Simulation summary

Cl1 I1 Tl2 (Pm) | r2SCAN+rVV10+SOC | energy relative to the composition-weighted average of TlI and TlCl in their Cmcm forms: 42.35 meV per atom